Computed values

- ThCd3 (space group P63/mmc, No. 194): DFT-r2SCAN (remark: metallic, and in good metals electrons carry most of the heat) Pugh's ratio B/G 3.61, longitudinal acoustic velocity 3.25 km/s, transverse sound velocity 1.46 km/s, Debye-averaged speed of sound 1.65 km/s, ΘD 168 K, minimal lattice thermal conductivity (k_min) 0.40 W/m·K
- Ca3MgO4 (space group P4/mmm, No. 123): DFT-r2SCAN Pugh's ratio B/G 1.41, longitudinal acoustic velocity 8.40 km/s, transverse sound velocity 5.07 km/s, Debye-averaged speed of sound 5.60 km/s, ΘD 713 K, minimal lattice thermal conductivity (k_min) 1.9 W/m·K
- BaMg3Zn2 (space group C2/m, No. 12): DFT-r2SCAN (remark: metallic, and in good metals electrons carry most of the heat) Pugh's ratio B/G 2.11, longitudinal acoustic velocity 3.93 km/s, transverse sound velocity 2.12 km/s, Debye-averaged speed of sound 2.36 km/s, ΘD 238 K, minimal lattice thermal conductivity (k_min) 0.52 W/m·K
- Ag2CuP4O12 (space group C2/c, No. 15): DFT-r2SCAN Pugh's ratio B/G 2.04, longitudinal acoustic velocity 4.36 km/s, transverse sound velocity 2.38 km/s, Debye-averaged speed of sound 2.65 km/s, ΘD 337 K, minimal lattice thermal conductivity (k_min) 0.93 W/m·K
- Rb2Ni(SeO4)2·6H2O (space group P21/c, No. 14): r²SCAN+U Pugh's ratio B/G 2.75, longitudinal acoustic velocity 3.71 km/s, transverse sound velocity 1.84 km/s, Debye-averaged speed of sound 2.06 km/s, ΘD 272 K, minimal lattice thermal conductivity (k_min) 0.81 W/m·K
- MgAgAl (space group Pnma, No. 62): DFT-r2SCAN (remark: metallic, and in good metals electrons carry most of the heat) Pugh's ratio B/G 2.73, longitudinal acoustic velocity 4.64 km/s, transverse sound velocity 2.30 km/s, Debye-averaged speed of sound 2.59 km/s, ΘD 292 K, minimal lattice thermal conductivity (k_min) 0.74 W/m·K
- K2C4O2S2·2H2O (space group P21/c, No. 14): r²SCAN+rVV10 Pugh's ratio B/G 2.04, longitudinal acoustic velocity 3.92 km/s, transverse sound velocity 2.14 km/s, Debye-averaged speed of sound 2.38 km/s, ΘD 295 K, minimal lattice thermal conductivity (k_min) 0.79 W/m·K
- ScZrZn4 (space group Immm, No. 71): DFT-r2SCAN (remark: metallic, and in good metals electrons carry most of the heat) Pugh's ratio B/G 1.49, longitudinal acoustic velocity 5.37 km/s, transverse sound velocity 3.20 km/s, Debye-averaged speed of sound 3.54 km/s, ΘD 409 K, minimal lattice thermal conductivity (k_min) 0.99 W/m·K
- La3Au2Zn2Si4 (space group Immm): DFT-r2SCAN (remark: metallic, and in good metals electrons carry most of the heat) Pugh's ratio B/G 1.72, longitudinal acoustic velocity 4.72 km/s, transverse sound velocity 2.70 km/s, Debye-averaged speed of sound 3.00 km/s, ΘD 323 K, minimal lattice thermal conductivity (k_min) 0.74 W/m·K
- Bi2V3(PO4)6 (space group P1): r²SCAN+U Pugh's ratio B/G 1.96, longitudinal acoustic velocity 5.27 km/s, transverse sound velocity 2.90 km/s, Debye-averaged speed of sound 3.24 km/s, ΘD 409 K, minimal lattice thermal conductivity (k_min) 1.1 W/m·K
- Hf3ZrBi2P2 (space group P3m1, No. 156): DFT-r2SCAN (remark: metallic, and in good metals electrons carry most of the heat) Pugh's ratio B/G 1.72, longitudinal acoustic velocity 4.43 km/s, transverse sound velocity 2.53 km/s, Debye-averaged speed of sound 2.82 km/s, ΘD 302 K, minimal lattice thermal conductivity (k_min) 0.68 W/m·K
- Ti2Ni2In (space group P42/mnm, No. 136): DFT-r2SCAN (remark: metallic, and in good metals electrons carry most of the heat) Pugh's ratio B/G 2.36, longitudinal acoustic velocity 5.64 km/s, transverse sound velocity 2.93 km/s, Debye-averaged speed of sound 3.28 km/s, ΘD 399 K, minimal lattice thermal conductivity (k_min) 1.1 W/m·K
- SmTiO3 (space group Pnma): r²SCAN+U Pugh's ratio B/G 2.56, longitudinal acoustic velocity 6.49 km/s, transverse sound velocity 3.29 km/s, Debye-averaged speed of sound 3.68 km/s, ΘD 478 K, minimal lattice thermal conductivity (k_min) 1.4 W/m·K
- HfPd6Bi (space group P4/mmm, No. 123): DFT-r2SCAN (remark: metallic, and in good metals electrons carry most of the heat) Pugh's ratio B/G 2.72, longitudinal acoustic velocity 4.29 km/s, transverse sound velocity 2.13 km/s, Debye-averaged speed of sound 2.40 km/s, ΘD 280 K, minimal lattice thermal conductivity (k_min) 0.73 W/m·K
- Mg4Rh2SnSi (space group P-6m2, No. 187): DFT-r2SCAN (remark: metallic, and in good metals electrons carry most of the heat) Pugh's ratio B/G 1.89, longitudinal acoustic velocity 5.59 km/s, transverse sound velocity 3.11 km/s, Debye-averaged speed of sound 3.47 km/s, ΘD 393 K, minimal lattice thermal conductivity (k_min) 0.96 W/m·K
- Ca2ZnSn2 (space group C2/m, No. 12): DFT-r2SCAN (remark: metallic, and in good metals electrons carry most of the heat) Pugh's ratio B/G 1.57, longitudinal acoustic velocity 4.23 km/s, transverse sound velocity 2.49 km/s, Debye-averaged speed of sound 2.76 km/s, ΘD 275 K, minimal lattice thermal conductivity (k_min) 0.58 W/m·K
- Zr5Pb3 (space group P63/mcm): DFT-r2SCAN (remark: metallic, and in good metals electrons carry most of the heat) Pugh's ratio B/G 2.29, longitudinal acoustic velocity 4.18 km/s, transverse sound velocity 2.19 km/s, Debye-averaged speed of sound 2.45 km/s, ΘD 255 K, minimal lattice thermal conductivity (k_min) 0.58 W/m·K
- Eu5Ru2O12 (space group C2/m, No. 12): DFT-r2SCAN Pugh's ratio B/G 2.39, longitudinal acoustic velocity 5.57 km/s, transverse sound velocity 2.89 km/s, Debye-averaged speed of sound 3.23 km/s, ΘD 401 K, minimal lattice thermal conductivity (k_min) 1.1 W/m·K
- KNdPdO3 (space group C2/m, No. 12): DFT-r2SCAN Pugh's ratio B/G 1.78, longitudinal acoustic velocity 4.91 km/s, transverse sound velocity 2.78 km/s, Debye-averaged speed of sound 3.10 km/s, ΘD 369 K, minimal lattice thermal conductivity (k_min) 0.93 W/m·K
- Sr2AuZnN (space group P21/m, No. 11): DFT-r2SCAN (remark: metallic, and in good metals electrons carry most of the heat) Pugh's ratio B/G 2.59, longitudinal acoustic velocity 3.45 km/s, transverse sound velocity 1.74 km/s, Debye-averaged speed of sound 1.95 km/s, ΘD 203 K, minimal lattice thermal conductivity (k_min) 0.47 W/m·K
- Ta2MoSeS5 (space group Cm, No. 8): r²SCAN+rVV10 (remark: metallic, and in good metals electrons carry most of the heat) Pugh's ratio B/G 1.56, longitudinal acoustic velocity 3.85 km/s, transverse sound velocity 2.26 km/s, Debye-averaged speed of sound 2.51 km/s, ΘD 278 K, minimal lattice thermal conductivity (k_min) 0.64 W/m·K
- NaBiF6 (space group R-3, No. 148): DFT-r2SCAN Pugh's ratio B/G 1.22, longitudinal acoustic velocity 2.27 km/s, transverse sound velocity 1.42 km/s, Debye-averaged speed of sound 1.56 km/s, ΘD 186 K, minimal lattice thermal conductivity (k_min) 0.45 W/m·K
- V4Zn2CN (space group P-3m1): DFT-r2SCAN (remark: metallic, and in good metals electrons carry most of the heat) Pugh's ratio B/G 1.45, longitudinal acoustic velocity 7.16 km/s, transverse sound velocity 4.30 km/s, Debye-averaged speed of sound 4.75 km/s, ΘD 623 K, minimal lattice thermal conductivity (k_min) 1.7 W/m·K
- CaZrRh (space group P4/nmm, No. 129): DFT-r2SCAN (remark: metallic, and in good metals electrons carry most of the heat) Pugh's ratio B/G 3.77, longitudinal acoustic velocity 4.09 km/s, transverse sound velocity 1.81 km/s, Debye-averaged speed of sound 2.04 km/s, ΘD 209 K, minimal lattice thermal conductivity (k_min) 0.50 W/m·K
- Er2Cu2O5 (space group Pna21, No. 33): DFT-r2SCAN Pugh's ratio B/G 2.43, longitudinal acoustic velocity 5.22 km/s, transverse sound velocity 2.69 km/s, Debye-averaged speed of sound 3.01 km/s, ΘD 384 K, minimal lattice thermal conductivity (k_min) 1.1 W/m·K
- BaPt2Ge2 (space group C2/m): DFT-r2SCAN (remark: metallic, and in good metals electrons carry most of the heat) Pugh's ratio B/G 2.42, longitudinal acoustic velocity 3.19 km/s, transverse sound velocity 1.65 km/s, Debye-averaged speed of sound 1.85 km/s, ΘD 193 K, minimal lattice thermal conductivity (k_min) 0.44 W/m·K
- cubic perovskite EuTiO3: DFT-r2SCAN Pugh's ratio B/G 1.71, longitudinal acoustic velocity 7.08 km/s, transverse sound velocity 4.06 km/s, Debye-averaged speed of sound 4.51 km/s, ΘD 589 K, minimal lattice thermal conductivity (k_min) 1.6 W/m·K
- Ca(HSeO4)2·H2O (space group P21/c): r²SCAN+rVV10 Pugh's ratio B/G 1.62, longitudinal acoustic velocity 4.58 km/s, transverse sound velocity 2.66 km/s, Debye-averaged speed of sound 2.96 km/s, ΘD 398 K, minimal lattice thermal conductivity (k_min) 1.1 W/m·K
- Nb2NiRuSn2 (space group I-42d): DFT-r2SCAN Pugh's ratio B/G 2.21, longitudinal acoustic velocity 5.51 km/s, transverse sound velocity 2.92 km/s, Debye-averaged speed of sound 3.27 km/s, ΘD 366 K, minimal lattice thermal conductivity (k_min) 0.90 W/m·K
- La3Ir2Pt2Ge4 (space group Immm, No. 71): DFT-r2SCAN (remark: metallic, and in good metals electrons carry most of the heat) Pugh's ratio B/G 2.51, longitudinal acoustic velocity 4.27 km/s, transverse sound velocity 2.18 km/s, Debye-averaged speed of sound 2.44 km/s, ΘD 264 K, minimal lattice thermal conductivity (k_min) 0.63 W/m·K
- Ca3Pt8Ag (space group R3m, No. 160): DFT-r2SCAN (remark: metallic, and in good metals electrons carry most of the heat) Pugh's ratio B/G 2.28, longitudinal acoustic velocity 4.25 km/s, transverse sound velocity 2.24 km/s, Debye-averaged speed of sound 2.50 km/s, ΘD 283 K, minimal lattice thermal conductivity (k_min) 0.70 W/m·K
- Ta4BTe8 (space group Pbam): r²SCAN+rVV10 (remark: metallic, and in good metals electrons carry most of the heat) Pugh's ratio B/G 1.01, longitudinal acoustic velocity 2.82 km/s, transverse sound velocity 1.84 km/s, Debye-averaged speed of sound 2.02 km/s, ΘD 202 K, minimal lattice thermal conductivity (k_min) 0.41 W/m·K